DFT results

rev-vdW-DF2 predicts that SiFCH3 adsorbed on the Co/Si-terminated CoSi(100) surface (remark: this method missed its lab check) has an E_form using CH4, SiH4, HF and H2 gases as references of -1.74 eV.